Calculated properties

compound, space group, case, theory, remark, result, experiment
ordered Sc2Se0.5S2.5, -, "neutral sulfur vacancy defect (site 3 of 5) in a sheet, 30-atom simulation cell", PBE, -, height between the outermost atoms 6.433 Å; mean outward shift of the defect site's first shell of neighbours 0.089 Å; largest shift of a host atom 2.150 Å, -
ordered Ga0.75Al0.25Sb, P3m1, "selenium substitutional on antimony (site 1 of 4), 1 of 16 replaced", MACE-MPA-0 (machine-learned potential), -, substitution energy -0.33 eV, -
PtNiSi, F-43m, "(110) surface, 5.9 Å film", PBE, doubtful, density of states within about 0.2 eV of the Fermi level 0.273 states/eV per atom, -
lanthanum monoselenide, -, "film with its surfaces parallel to the (110) planes, around 8 Å in thickness", r2SCAN, -, density of states within about 0.2 eV of the Fermi level 0.568 states/eV per atom, -
ordered GeS0.5Se0.5, Pmc2_1, "two-dimensional structure, number of layers: 2", rev-vdW-DF2, -, cleavage energy 0.51 J/m², -
hexagonal close-packed technetium, -, -, PBE, -, density of states within about 0.2 eV of the Fermi level 0.974 states/eV per atom; mean Fermi velocity 5.189 10⁵ m/s, -
palladium ditelluride, Pa-3, "phosphorus substitutional on tellurium, 1 of 16 replaced", rev-vdW-DF2, -, lattice constant a 6.595 Å; mean distance from the doped site to its 4 nearest neighbours 2.552 Å; change in volume per atom -1.990 %, -
(11-20) wurtzite indium phosphide surface, -, 8.4-Å-thick slab, PBE, -, ionization potential 5.40 eV, InP (F-43m): ionisation energy 5.7 eV (photoemission threshold)